A Zr atom (bonded to 3 N and 5 C, and to Si and Ni of the surface) of intact adsorbed ZrCp(NMe2)3 on bare (010) surface of NiSi (space group Pnma, b < a and b < c) (coverage 0.44 per nm²) was studied in PBEsol ΔSCF on r2SCAN+rVV10 geometries (remark: its lab check passed, but had no case like this; the thin slab distorts; the surface is metastable, as it has a lower form; partly dissociated, with a bond stretched by over 18%; its calibration, in a metal, may not carry over; less sure for a transition metal in a compound), where its Zr 3d5/2 binding energy (referenced to the Fermi level, calibrated to one measured line) equals 180.64 eV. the reaction Al(N(CH3)2)(EtCp)* → Al(EtCp)* + N(CH3)2* on Al-terminated NiAl(100) was studied in r2SCAN+rVV10//rev-vdW-DF2 (remark: the same calculation in rev-vdW-DF2 missed its lab check; an adsorbate's ring lies on the surface, and has nearly left its metal), where its ETS − EIS, with the adsorbed reactant as initial state equals 1.10 eV. An F atom (in C5H2F6O2; bonded to C; one of 6 alike) of reacted hexafluoroacetylacetone (enol) (inserted into a surface Si-Si bond) on Si(100)-(2×1), with one OH and one H on each dimer, and every OH on the same side of the row (coverage 0.85 per nm²) was studied in r2SCAN ΔSCF on r2SCAN+rVV10 geometries (remark: not checked against measurements; the surface is metastable, as it has a lower form; other products may be lower), where its ΔEB(F 1s) vs. F bonded to C in gas-phase Hhfac, mean of 6 alike atoms equals -2.25 eV, its initial-state part of the F 1s shift (relative to F bonded to C in gaseous Hhfac, a mean over 6 such atoms) equals -0.83 eV and its final-state (screening) part of the F 1s shift (relative to F bonded to C in gaseous Hhfac, a mean over 6 such atoms) equals -1.42 eV. Within DFT-HSE06, an out-of-plane pair of neighboring C_Se substitutions in unsupported monolayer 2H-WSe₂ (remark: such values missed their lab check) is found to have a (2-/-) thermodynamic transition level above the valence band edge of 1.81 eV, a (2-/-) thermodynamic transition level below the conduction band edge of 0.27 eV and a vacuum-aligned ε(-1/-2) of -3.67 eV. Within DFT-r2SCAN, an O atom (bonded to 2 Ga and 1 Zn; 2.90 Å from the defect) at an O vacancy holding one H (charge +1; as H on metal; the missing O was bonded to 3 Ga; nearest metals Ga at 1.8 Å, Ga at 2.3 Å, Ga at 3.1 Å, Zn at 3.1 Å and Ga at 3.5 Å) in amorphous Ga-Zn-O with Ga:Zn = 5:1 (remark: such values missed their lab check; a learned potential made the glass) is found to have a ¹⁷O quadrupole coupling C_Q (eQV_zz/h) of 5.29 MHz and an asymmetry parameter of the nuclear quadrupole interaction of 0.69. Within CCSD(T)//ωB97X-D3(BJ), the gas-phase ligand exchange MoH(O)2Br + SiH4 → MoH2(O)2 + SiH3Br (remark: not checked against measurements; its basis overbinds saddles with such heavy atoms, so the barrier is probably too low) is found to have an activation enthalpy ΔH‡ at 298 K for the singlet pathway from isolated reactants of 82.9 kJ/mol. Within DFT (LDA), wurtzite ZnO with 8.33% Na on the cation sublattice compensated by V_O on 4.17% of O sites (stress-free, one quasi-random Zn44Na4O46 cell, uniform polarization reversal through the layered hexagonal structure) (remark: not checked against measurements) is found to have an energy barrier for polarization reversal of 92.4 meV per formula unit, an energy of the switched state referenced to the as-built state, dopants staying on the same sites of -4.3 meV per formula unit and a spontaneous polarization Ps (half the switched charge along c) of 81.6 μC/cm2. Within DFT-r2SCAN, an O atom (bonded to 2 Ga and 1 Zn; to 2 Ga and 2 Zn without the defect; 3.15 Å from the defect) at an O vacancy (charge +2; the missing O was bonded to 2 Ga and 1 Zn; nearest metals Ga at 2.5 Å, Zn at 2.7 Å, Ga at 2.7 Å, Ga at 2.9 Å and Ga at 3.1 Å) in amorphous In-Ga-Zn oxide (In:Ga:Zn = 1:2:1) (remark: not checked against measurements; a learned potential made the glass; without the cell's charged background, about 0.2 eV higher per unit of positive charge; with the core hole its sign may differ) is found to have an O 1s BE shift (initial state only) vs. mean O BE of the defect-free film of 0.16 eV and a change in the atom's initial-state O 1s binding energy on introducing the defect of 0.00 eV. Within HSE06 on r2SCAN geometries, an O atom (bonded to 2 In, 1 Ga and 1 Zn; 3.24 Å from the defect) at an O vacancy holding one H (charge +1; as H on metal; the missing O was bonded to 1 In, 2 Ga and 1 Zn; nearest metals Ga at 1.8 Å, Zn at 1.8 Å, In at 2.2 Å, Ga at 2.9 Å and In at 3.7 Å) in amorphous In-Ga-Zn-O (In:Ga:Zn = 2:1:1) (remark: such values missed their lab check; a learned potential made the glass) is found to have a ¹⁷O quadrupole coupling C_Q (eQV_zz/h) of 1.98 MHz. Mn at the Pd position (Mn_Pd) in Pd₂Si (P6̄2m, No. 189) (the lowest of the inequivalent sites, rich limits set by the pure elements or spontaneous vacancies, ignoring other compounds) was studied in DFT-r2SCAN (remark: not checked against measurements), where its solution energy of Mn under Pd-rich conditions, relative to bulk Mn equals 0.43 eV and its solution energy of Mn under Si-rich conditions, relative to bulk Mn equals -0.60 eV. Within rev-vdW-DF2, Mo_Ti in TiSi₂(131) (C54 phase, Si/Ti termination, site depth 2.8 Å) (axes a < b < c) is found to have a Mo z-coordinate relative to the top atoms of the clean slab (positive towards vacuum) of -2.87 Å, a Δr(Mo) relative to the lattice site of 0.04 Å, a closest molybdenum–silicon contact distance of 2.55 Å, a q_Bader(Mo) of 0.15 e and a largest host-lattice atomic displacement u_max of 0.06 Å. Within LAK on r2SCAN geometries, an In atom (bonded to 4 O; 3.70 Å from the defect) at an O vacancy holding two H (charge 0; as two H on metals; the missing O was bonded to 4 In; nearest metals In at 1.7 Å, In at 2.4 Å, In at 2.4 Å, In at 2.8 Å and Zn at 3.7 Å) in amorphous In-Zn-O with In:Zn = 2:1 (remark: such values missed their lab check, which had only other elements; a learned potential made the glass; includes a lasting rearrangement of the glass) is found to have a C_Q(¹¹⁵In) of 322 MHz. gaseous CoCl2Br (name: bromodichlorocobalt) was studied in G0W0@ωB97X-D3(BJ)//ωB97X-D3(BJ) (remark: not checked against measurements), where its binding energy of occupied level 19 counted down from the HOMO, degenerate levels counted once equals 16.2 eV, its binding energy of occupied level 20 counted down from the HOMO, degenerate levels counted once equals 16.5 eV, its binding energy of occupied level 21 counted down from the HOMO, degenerate levels counted once equals 24.2 eV, its binding energy of occupied level 22 counted down from the HOMO, degenerate levels counted once equals 24.7 eV, its binding energy of occupied level 23 counted down from the HOMO, degenerate levels counted once equals 25.0 eV and its binding energy of occupied level 24 counted down from the HOMO, degenerate levels counted once equals 25.4 eV. Ti on Si's site next to interstitial H in β-Si3N4 (P63/m) (net spin 1 μB at charge 0 and 0 μB at charge -1, in a metastable form at charge -1) was studied in DFT-r2SCAN (remark: this method missed its lab check), where its (-/0) thermodynamic transition level above the valence band edge equals 4.21 eV and its (-/0) thermodynamic transition level below the conduction band edge equals 0.78 eV. Br-covered Ru(101̄0) at a coverage of 1.1 Br atoms/nm², starting from the clean surface (0.92 nm² cell) was studied in r2SCAN+rVV10 (remark: r2SCAN+rVV10's magnetism here may be an artefact), where its initial-state mean Bader charge of the surface ruthenium atoms that go on to bond 1 added Br equals -0.04 e, its mean net atomic charge (Bader) after modification, surface Ru with 1 added Br neighbors equals 0.09 e, its starting mean length of the surviving Ru–Ru back bonds at surface Ru to which 1 added Br will be bonded equals 2.627 Å and its ⟨d(Ru–Ru)⟩ of the intact back bonds after modification for surface Ru bonded to 1 of the added Br atoms equals 2.646 Å. Within PBEsol on rescaled r2SCAN geometries, a freestanding 1.3 nm thick membrane with (110) surface orientation, made of ScAl₃ (Pm3̄m, No. 221) (9 atomic layers, both faces Al-terminated, with 4.2 F atoms/nm² adsorbed in an ordered layer on the top face, 300 K, current along [1-10]) (remark: not checked against measurements) is found to have a ballistic conductance per unit width for a Fermi level shift of -0.2 eV of 7.72 G₀/nm, a ballistic conductance per unit width for a Fermi level shift of -0.1 eV of 7.85 G₀/nm, a ballistic conductance per unit width for a Fermi level shift of +0.1 eV of 7.22 G₀/nm and a ballistic conductance per unit width for a Fermi level shift of +0.2 eV of 7.17 G₀/nm. a short-circuited TiN(111)/Al₀.₆₇Sc₀.₃₃N(0001)/TiN(111) capacitor with a wurtzite film and Ti-terminated electrodes (8 cation planes thick, ordered alloy with zigzag chains of the rarer cation, rock-salt TiN strained to fit the film, abrupt single-domain model, with Hf in place of all the outermost cations at its top interface, polarized toward the top interface) was studied in HSE06 band edges on the r2SCAN+rVV10 line-up (remark: this method missed its lab check; the electrode is strained by up to 5.6%), where its electron injection barrier at the electrode from which the polarization points away equals 0.85 eV, its Φn (P pointing toward the interface) equals 1.24 eV, its p-type Schottky barrier with polarisation pointing away from the interface equals 3.31 eV and its depth of the valence-band maximum below the electrode Fermi level (P toward the interface) equals 2.92 eV. An ordered monolayer of the alcohol C12H26O (R-OH → RO* + H*, R = dodecyl, H* on a surface anion) on bare tetragonal SrTiO3(001), SrO-ended (3.3 molecules per nm², 1 per cell) was studied in rev-vdW-DF2 (remark: this kind of calculation missed its lab check; such tilts were far too large), where its inclination of the molecular tails to the surface normal equals 55 °. the gas-phase ion-pair formation e⁻ + TeMePh → TePh⁻ + CH3⁺ + e⁻ was studied in CCSD(T)//ωB97X-D3(BJ) (remark: not checked against measurements), where its Eth (thermochemical, 0 K) equals 9.86 eV. a shorted capacitor of polar (Pca21) Hf0.5Zr0.5O2 (111) between Rh(111) electrodes (6 cation planes thick, ordered alloy, fcc Rh strained to fit the film, abrupt single-domain model, polarization counted from cubic fluorite, with 1 O added for each outermost cation at its top interface, polarized away from the top interface) was studied in RPBE on r2SCAN+rVV10 geometries (remark: not checked against measurements; includes any change in the interface's reconstruction), where its excess-oxygen formation energy at the initially stoichiometric interface (uncorrected, chemical potential set by O₂ at 0 K) equals -0.97 eV per O added. Within harmonic transition-state theory on rev-vdW-DF2, the conversion of surface-bound HCOOH to surface-bound CHOH and one O adatom on Rh(111) with acac preadsorbed at an areal density of 1.3 nm⁻² (1.57 nm² cell, acac: acetylacetonate) (remark: this method missed its lab check on clean surfaces' barriers; the barrier may be too high, as the path starts above the reactants' lowest state) is found to have a log₁₀ of the forward rate constant kf (s⁻¹) at 200 °C of 1.2, a log₁₀ of the forward rate constant kf (s⁻¹) at 300 °C of 3.1, a log₁₀ of the forward rate constant kf (s⁻¹) at 400 °C of 4.4 and a log10 of the reverse rate constant in s⁻¹ at 300 °C, per site at unit coverages of 3.5. The recoil ejection of H2O from the surface of α-quartz SiO2(0001) with 9.7 geminal silanols per nm², then modified (added HF: 1.4 per nm²) (kick along the outward normal to the group H2O as a whole, which has no covalent bonds to the surface and whose H is outermost, 1.44 nm² cell at 0 K) was studied in r2SCAN molecular dynamics (remark: not checked against measurements; may be off, as the trajectory didn't conserve energy well), where its estimated outward kinetic energy of the ejected H₂O after a recoil of 0.7655 eV equals 0.02 eV. Within DFT-PBEsol, Pbcn-phase ZrO₂ with Ba and Nb substituting 6.25% and 12.5% of the cations, respectively (stress-free, one quasi-random Zr26Nb4Ba2O64 cell) (remark: not checked against measurements) is found to have a shortest pseudocubic lattice parameter of 5.006 Å, a median of the three pseudocubic lattice parameters of 5.206 Å and a longest edge of the pseudocubic cell of 5.623 Å. outward diffusion of H at the Si-terminated hexagonal MoSi2(10-11) surface (the most weakly bound atom of an adsorbed layer of 9.8 H atoms/nm² (7 per cell), with the others left on the surface, from its most stable site up to 2.15 Å deep to that on the surface, no tunneling) was studied in rev-vdW-DF2 + harmonic transition-state theory (remark: not checked against measurements), where its log10 of the rate coefficient in 1/s at 200 °C equals 11.5, its log10 of the rate coefficient in 1/s at 300 °C equals 11.8 and its log10 of the rate coefficient in 1/s at 400 °C equals 12.0. monolayer GaSe-type AlSe on a polar monolayer of CuInP2Se6 (√3×√3 on 1×1 cells, rotated by 30°, the polar layer strained to fit, the polar layer's dipole towards GaSe-type AlSe, which lies on its side with the Cu) was studied in HSE06 on r2SCAN+rVV10 geometries (remark: not checked against measurements), where its VBM relative to the vacuum level above, at K of the folded supercell Brillouin zone equals -6.144 eV, its layer 1 character of the valence-band maximum (bottom layer = 1) equals 99 %, its layer 2 character of the valence-band maximum (bottom layer = 1) equals 1 %, its conduction band minimum at the supercell Γ point relative to the vacuum level above equals -4.121 eV, its share of the CBM partial charge density in layer 1 from the bottom equals 97 % and its share of the CBM partial charge density in layer 2 from the bottom equals 3 %. Within ωB97M-V/SMD//B3LYP-D4, the aqueous Ge–Sn oxidation reaction between H₂O₂ and the GeF₃–SnH₃ molecular cluster model of GeSn (3 further explicit waters, etchant at 1 mol/L, multistep oxidation) (remark: this method missed its lab check) is found to have a ΔEel (separated reactants → INT1 adduct) of -28.6 kJ/mol, an electronic energy of the second transition state relative to the separated reactants (Sn-O forms, Ge-Sn breaks and Ge-O breaks) of 8.9 kJ/mol, an electronic energy of the second intermediate relative to the separated reactants (with the bond broken and nothing in its place) of -37.1 kJ/mol, an electronic energy of the third transition state relative to the separated reactants (Sn-O forms and Sn-O breaks) of -4.7 kJ/mol and an electronic energy of the third intermediate relative to the separated reactants (with the bond broken and nothing in its place) of -20.3 kJ/mol. Within DD-r2SCAN + one-dimensional multiphonon theory with HSE06 coupling, Mn at the B position (Mn_B) in cubic BAs (F4̄3m, No. 216) (net spin 4 μB at charge 0 and 5 μB at charge -1) (remark: from an extrapolated curve; other routes probably dominate; such values missed their lab check badly, and real capture can be far faster) is found to have a σp(T = 300 K) for direct multiphonon capture of a hole at a defect of charge -1 of 2.4e-20 cm². Within DD-r2SCAN, interstitial Ni in Si2N2O (Cmc21) (in the lowest form on its migration path) (remark: a rival form or path lies close; not checked against measurements) is found to have an Ω_rel at q = 0 of -0.6 Å^3. Within rev-vdW-DF2, an ordered monolayer of the phosphonic acid C8H19O3P (R-PO(OH)2 → RPO3H* + H*, R = octyl, H* on a surface anion) on adsorbate-free β-phase Ga₂O₃(010) (4.37 molecules per nm², 3 per cell) (remark: this kind of calculation missed its lab check; such changes were mostly too negative; protons moved, so the layer isn't quite the equation's product) is found to have a work function shift relative to the uncoated surface, from the vacuum potential step in the absence of band bending of -1.15 eV. Within LAK with a full core hole on r2SCAN geometries, a random O atom in amorphous In-Ga-O with In:Ga = 3:1 (defect-free) (remark: such values missed their lab check; a learned potential made the glass) is found to have an O K-edge XAS centroid (528–548 eV, 1 eV broadening, calibrated to the measured ZnO peak, averaged over the 11 O sites bonded to 4 In) of 538.24 eV and a normalized first moment of the O K-edge XAS (528 to 548 eV, 1 eV broadening, aligned to the measured ZnO peak), averaged across the 8 sites with bonds to 1 In and 2 Ga of 538.60 eV. Within LAK on r2SCAN geometries, a Zn atom (neighbours O at 1.89, 1.90, 2.07 and 2.12 Å; nearest metal Zn at 2.89 Å; 2.42 Å from the defect) at interstitial H (charge +1; as a hydroxyl; nearest metals Zn at 2.4 Å, Zn at 2.5 Å, In at 2.7 Å, In at 2.7 Å and Zn at 3.0 Å) in amorphous In-Zn-O with In:Zn = 1:2 (remark: such values missed their lab check; a learned potential made the glass) is found to have a C_Q (e²qQ/h) of ⁶⁷Zn of -30.5 MHz and an asymmetry parameter of the nuclear quadrupole interaction of 0.39. Within DFT-HSE06, an added F atom (bonded to 1 N at 1.43 Å; 5.4 Å into the amorphous Si4O5N2 from the interface) at an N dangling bond (backed by two Si) with added F (charge 0; 5.0 Å into the amorphous Si4O5N2 from the interface) in a stack of Si₄O₅N₂ film on the Si(001) substrate (remark: one small model of the interface) is found to have a ground-state IAO charge of F of -0.23 e.